First-principles data

Formula	System	Functional	Remark	Result
reaction WH2(Cp)* → WH2* + (Cp)* on W(110)	-	harmonic transition-state theory on r2SCAN+rVV10//rev-vdW-DF2	the same calculation in rev-vdW-DF2 missed its lab check on barriers; DFT didn't follow the whole path	log10 of the rate constant of the forward reaction in s⁻¹ at 200 °C -2.7; log10 of the rate constant of the forward reaction in s⁻¹ at 300 °C -0.2; log10 of the rate constant of the forward reaction in s⁻¹ at 400 °C 1.5; base-10 logarithm of the per-site reverse rate constant in s⁻¹ at 300 °C and unit coverages -0.4
reaction cyclo[C(CH2CH3)CH2CH2CH2CH]* → cyclo[C(CH2CH3)CH2CH2CHCH]* + H* on Ni/Si-terminated NiSi(010) (axes b < a < c)	-	harmonic transition-state theory on r2SCAN+rVV10//rev-vdW-DF2	the same calculation in rev-vdW-DF2 missed its lab check on barriers	log10 of the rate constant of the forward reaction in s⁻¹ at 200 °C 0.5; log10 of the rate constant of the forward reaction in s⁻¹ at 300 °C 2.7; log10 of the rate constant of the forward reaction in s⁻¹ at 400 °C 4.2; base-10 logarithm of the per-site reverse rate constant in s⁻¹ at 300 °C and unit coverages 3.9; reactive sticking coefficient at 300 °C (log10) 0.0
the reaction CH3CH2CH3* → CH3CH2CH2* + H* on Ru/Si-terminated CsCl-type RuSi(110)	-	harmonic transition-state theory on rev-vdW-DF2	this method missed its lab check on barriers	log10 of the rate constant of the forward reaction in s⁻¹ at 200 °C 1.7; log10 of the rate constant of the forward reaction in s⁻¹ at 300 °C 3.4; log10 of the rate constant of the forward reaction in s⁻¹ at 400 °C 4.7; base-10 logarithm of the per-site reverse rate constant in s⁻¹ at 300 °C and unit coverages 8.3; reactive sticking coefficient at 300 °C (log10) -8.8
bond scission of adsorbed Al(CH₃)F₂ that gives Al(CH₃)F* and F* on ruthenium (0001)	-	harmonic transition-state theory on r2SCAN+rVV10//rev-vdW-DF2	the same calculation in rev-vdW-DF2 missed its lab check on barriers	log10 of the rate constant of the forward reaction in s⁻¹ at 200 °C 2.9; log10 of the rate constant of the forward reaction in s⁻¹ at 300 °C 4.8; log10 of the rate constant of the forward reaction in s⁻¹ at 400 °C 6.1; base-10 logarithm of the per-site reverse rate constant in s⁻¹ at 300 °C and unit coverages 10.5; reactive sticking coefficient at 300 °C (log10) 0.0
fragmentation of cyclo[C(CH₂CH₃)(SiH₃)CHCHCHCH] into ethylcyclopentadienyl and SiH₃ (all species adsorbed) on the (011) plane of IrSi (Si termination, axes ordered b < a < c)	-	harmonic transition-state theory on RPBE//rev-vdW-DF2	a much lower path may exist; it probably has a faster way to split; further bonds break past the saddle	log10 of the rate constant of the forward reaction in s⁻¹ at 200 °C 7.7; log10 of the rate constant of the forward reaction in s⁻¹ at 300 °C 9.0; log10 of the rate constant of the forward reaction in s⁻¹ at 400 °C 9.8; base-10 logarithm of the per-site reverse rate constant in s⁻¹ at 300 °C and unit coverages -2.3; reactive sticking coefficient at 300 °C (log10) -9.5
CHCHC* dissociation to CHC* + CH* on Si-precovered CoSi(100) (Co/Si termination, 16.2 Si adatoms nm⁻²)	1.17 nm² cell	harmonic transition-state theory on optB88-vdW//rev-vdW-DF2	the same calculation in rev-vdW-DF2 missed its lab check on clean surfaces' barriers; the surface itself rearranges; the layer rearranges into a lower form than its reference; the layer is metastable; only an estimate, as no saddle converged	log10 of the rate constant of the forward reaction in s⁻¹ at 200 °C -0.3; log10 of the rate constant of the forward reaction in s⁻¹ at 300 °C 2.1; log10 of the rate constant of the forward reaction in s⁻¹ at 400 °C 3.8; base-10 logarithm of the per-site reverse rate constant in s⁻¹ at 300 °C and unit coverages -3.9
reaction Al(Me-amd)(CH3)2* → Al(CH3)2* + Me-amd* on Al-terminated θ-CuAl2(001)	Me-amd: N,N'-dimethylacetamidinate	harmonic transition-state theory on rev-vdW-DF2	this method missed its lab check on barriers	log10 of the rate constant of the forward reaction in s⁻¹ at 200 °C 7.8; log10 of the rate constant of the forward reaction in s⁻¹ at 300 °C 8.9; log10 of the rate constant of the forward reaction in s⁻¹ at 400 °C 9.7; base-10 logarithm of the per-site reverse rate constant in s⁻¹ at 300 °C and unit coverages 10.7; reactive sticking coefficient at 300 °C (log10) 0.0
MoSi₂(101̄1) surface reaction SiHF* → SiF* + H* (hexagonal crystal structure, Si-terminated slab)	-	harmonic transition-state theory on optB88-vdW//rev-vdW-DF2	the same calculation in rev-vdW-DF2 missed its lab check on barriers; an earlier saddle may be higher; no saddle was found on the path	log10 of the rate constant of the forward reaction in s⁻¹ at 200 °C 10.9; log10 of the rate constant of the forward reaction in s⁻¹ at 300 °C 11.4; log10 of the rate constant of the forward reaction in s⁻¹ at 400 °C 11.7; base-10 logarithm of the per-site reverse rate constant in s⁻¹ at 300 °C and unit coverages 8.5
decomposition C₂H₅* → C₂H₄* + H* over MnP-structured RhSi (011), Si termination, axes b < a < c	-	harmonic transition-state theory on rev-vdW-DF2	this method missed its lab check on barriers	log10 of the rate constant of the forward reaction in s⁻¹ at 200 °C 0.2; log10 of the rate constant of the forward reaction in s⁻¹ at 300 °C 2.4; log10 of the rate constant of the forward reaction in s⁻¹ at 400 °C 3.9; base-10 logarithm of the per-site reverse rate constant in s⁻¹ at 300 °C and unit coverages 7.7
reaction Ir(CH3C(O)CC(CH3)O)(acac)2* → Ir(acac)2* + CH3C(O)CC(CH3)O* on Ir(211)	acac: acetylacetonate	harmonic transition-state theory on r2SCAN+rVV10//rev-vdW-DF2	the same calculation in rev-vdW-DF2 missed its lab check on barriers; the barrier may be too low, as DFT didn't follow the whole path	log10 of the rate constant of the forward reaction in s⁻¹ at 200 °C 10.2; log10 of the rate constant of the forward reaction in s⁻¹ at 300 °C 10.7; log10 of the rate constant of the forward reaction in s⁻¹ at 400 °C 11.0; base-10 logarithm of the per-site reverse rate constant in s⁻¹ at 300 °C and unit coverages -10.4
reaction Al(N(CH3)2)(CH3)* → Al(N(CH3)2)* + CH3* on Al/Sc-terminated Al3Sc(111)	-	harmonic transition-state theory on optB88-vdW//rev-vdW-DF2	the same calculation in rev-vdW-DF2 missed its lab check on barriers	log10 of the rate constant of the forward reaction in s⁻¹ at 200 °C -1.2; log10 of the rate constant of the forward reaction in s⁻¹ at 300 °C 1.3; log10 of the rate constant of the forward reaction in s⁻¹ at 400 °C 3.0; base-10 logarithm of the per-site reverse rate constant in s⁻¹ at 300 °C and unit coverages 6.6
Al(CH₃)₂ClF(ads) → Al(CH₃)₂F(ads) + Cl(ads) on RhAl(110) with mixed Al/Rh termination	-	harmonic transition-state theory on optB88-vdW//rev-vdW-DF2	the same calculation in rev-vdW-DF2 missed its lab check on barriers	log10 of the rate constant of the forward reaction in s⁻¹ at 200 °C 8.4; log10 of the rate constant of the forward reaction in s⁻¹ at 300 °C 9.2; log10 of the rate constant of the forward reaction in s⁻¹ at 400 °C 9.8; base-10 logarithm of the per-site reverse rate constant in s⁻¹ at 300 °C and unit coverages 8.3
the reaction Si3H8* → SiH3SiH2* + SiH3* on Si-terminated NiSi2(111)	-	harmonic transition-state theory on r2SCAN+rVV10//rev-vdW-DF2	the same calculation in rev-vdW-DF2 missed its lab check on barriers	log10 of the rate constant of the forward reaction in s⁻¹ at 200 °C 3.2; log10 of the rate constant of the forward reaction in s⁻¹ at 300 °C 4.7; log10 of the rate constant of the forward reaction in s⁻¹ at 400 °C 5.8; base-10 logarithm of the per-site reverse rate constant in s⁻¹ at 300 °C and unit coverages -6.0; reactive sticking coefficient at 300 °C (log10) -7.7
the reaction SiCl3* → SiCl2* + Cl* on Si/Ti-terminated C54-TiSi2(131) (axes a < b < c)	-	harmonic transition-state theory on r2SCAN+rVV10//rev-vdW-DF2	the same calculation in rev-vdW-DF2 missed its lab check on barriers	log10 of the rate constant of the forward reaction in s⁻¹ at 200 °C 11.7; log10 of the rate constant of the forward reaction in s⁻¹ at 300 °C 11.9; log10 of the rate constant of the forward reaction in s⁻¹ at 400 °C 12.1; base-10 logarithm of the per-site reverse rate constant in s⁻¹ at 300 °C and unit coverages -0.2
surface reaction AlH(CH₃)₂* + Ti(CH₃)Cl₃* → AlH(CH₃)₂Cl* + Ti(CH₃)Cl₂* on the Al-terminated γ-TiAl(110) surface	-	harmonic transition-state theory on RPBE//rev-vdW-DF2	-	common logarithm of the rate constant of the forward reaction in s⁻¹ per site, at 200 °C and unit coverages 2.5; common logarithm of the rate constant of the forward reaction in s⁻¹ per site, at 300 °C and unit coverages 4.4; common logarithm of the rate constant of the forward reaction in s⁻¹ per site, at 400 °C and unit coverages 5.7
the reaction SiCl3I* → SiCl2I* + Cl* on Si-terminated TaSi2(10-12)	-	harmonic transition-state theory on RPBE//rev-vdW-DF2	the reactant is unbound in this method, so this means little	log10 of the rate constant of the forward reaction in s⁻¹ at 200 °C 5.1; log10 of the rate constant of the forward reaction in s⁻¹ at 300 °C 6.4; log10 of the rate constant of the forward reaction in s⁻¹ at 400 °C 7.3
H₂O* dissociation to OH* + H* on O/Mo(110) with 8.0 O atoms/nm²	1.12 nm² cell	harmonic transition-state theory on optB88-vdW//rev-vdW-DF2	the same calculation in rev-vdW-DF2 missed its lab check on clean surfaces' barriers; the barrier may be too high, as the path starts above the reactants' lowest state	log10 of the rate constant of the forward reaction in s⁻¹ at 200 °C 6.0; log10 of the rate constant of the forward reaction in s⁻¹ at 300 °C 7.2; log10 of the rate constant of the forward reaction in s⁻¹ at 400 °C 8.1; base-10 logarithm of the per-site reverse rate constant in s⁻¹ at 300 °C and unit coverages -0.7
surface reaction Ta(NH₃)Cl₄(ads) → Ta(HCl)(NH₂)Cl₃(ads) on N-terminated ε-TaN(101̄1)	-	harmonic transition-state theory on optB88-vdW//rev-vdW-DF2	the same calculation in rev-vdW-DF2 missed its lab check on barriers; only an estimate, as no saddle converged; further bonds break past the saddle	log10 of the rate constant of the forward reaction in s⁻¹ at 200 °C -4.1; log10 of the rate constant of the forward reaction in s⁻¹ at 300 °C -0.9; log10 of the rate constant of the forward reaction in s⁻¹ at 400 °C 1.4; log10(k_rev/s⁻¹) at 300 °C 6.4
surface reaction Ru(CH₃C(CH₂)CH₃)Cl(CO)₃(ads) → RuCl(CO)₃(ads) + CH₃C(CH₂)CH₃(ads) on Al-terminated RuAl(100)	-	harmonic transition-state theory on r2SCAN+rVV10//rev-vdW-DF2	the same calculation in rev-vdW-DF2 missed its lab check on barriers; only an estimate, as no saddle converged	log10 of the rate constant of the forward reaction in s⁻¹ at 200 °C 10.6; log10 of the rate constant of the forward reaction in s⁻¹ at 300 °C 11.2; log10 of the rate constant of the forward reaction in s⁻¹ at 400 °C 11.6; base-10 logarithm of the per-site reverse rate constant in s⁻¹ at 300 °C and unit coverages 5.3
the reaction MoO(NH)(OH)Cl2* → Mo(NH)(OH)Cl2* + O* on Mo/N-terminated β-Mo2N(001)	-	harmonic transition-state theory on RPBE//rev-vdW-DF2	-	log10 of the rate constant of the forward reaction in s⁻¹ at 200 °C -0.8; log10 of the rate constant of the forward reaction in s⁻¹ at 300 °C 1.7; log10 of the rate constant of the forward reaction in s⁻¹ at 400 °C 3.4
the reaction (Cp)* → cyclo[CCHCHCHCH]* + H* on Rh(211)	-	harmonic transition-state theory on optB88-vdW//rev-vdW-DF2	the same calculation in rev-vdW-DF2 missed its lab check on barriers	log10 of the rate constant of the forward reaction in s⁻¹ at 200 °C 5.2; log10 of the rate constant of the forward reaction in s⁻¹ at 300 °C 6.7; log10 of the rate constant of the forward reaction in s⁻¹ at 400 °C 7.7; base-10 logarithm of the per-site reverse rate constant in s⁻¹ at 300 °C and unit coverages 7.2
the reaction Al(CH3)Cl* → AlCl* + CH3* on Ni(111)	-	harmonic transition-state theory on optB88-vdW//rev-vdW-DF2	the same calculation in rev-vdW-DF2 missed its lab check on barriers	log10 of the rate constant of the forward reaction in s⁻¹ at 200 °C 7.9; log10 of the rate constant of the forward reaction in s⁻¹ at 300 °C 8.6; log10 of the rate constant of the forward reaction in s⁻¹ at 400 °C 9.1; base-10 logarithm of the per-site reverse rate constant in s⁻¹ at 300 °C and unit coverages 8.7
elementary step AlBr₃* + * → AlBr₂* + Br* on Al₃Ta(110) with Al termination	-	harmonic transition-state theory on optB88-vdW//rev-vdW-DF2	the same calculation in rev-vdW-DF2 missed its lab check on barriers	log10 of the rate constant of the forward reaction in s⁻¹ at 200 °C 8.8; log10 of the rate constant of the forward reaction in s⁻¹ at 300 °C 9.4; log10 of the rate constant of the forward reaction in s⁻¹ at 400 °C 9.9; base-10 logarithm of the per-site reverse rate constant in s⁻¹ at 300 °C and unit coverages 11.7; reactive sticking coefficient at 300 °C (log10) 0.0
elementary step SiCl₃I* → SiCl₃* + I* on the Si-terminated (210) surface of TiSi (cell with b < c < a)	-	harmonic transition-state theory on optB88-vdW//rev-vdW-DF2	the same calculation in rev-vdW-DF2 missed its lab check on barriers	log10 of the rate constant of the forward reaction in s⁻¹ at 200 °C 10.5; log10 of the rate constant of the forward reaction in s⁻¹ at 300 °C 10.9; log10 of the rate constant of the forward reaction in s⁻¹ at 400 °C 11.1; base-10 logarithm of the per-site reverse rate constant in s⁻¹ at 300 °C and unit coverages -3.9; reactive sticking coefficient at 300 °C (log10) 0.0